Simulation summary

r²SCAN run on ordered Hf0.5Zr0.5O2 (P2_1), N interstitial (N_i), ordered phase of the alloy (remark: the spin is unsure; a lower state may be missing) finished: m_loc(N), q = +2, PAW-sphere projection = 0.43 μB